DFT results

Q: What does r2SCAN+rVV10 give for a-(ZrO2)0.684(Y2O3)0.316 (remark: a learned potential made the glass)?
A: The Born effective charge averaged over O atoms is -2.52 e, the Born effective charge averaged over Y atoms is 3.84 e and the Born effective charge averaged over Zr atoms is 4.95 e.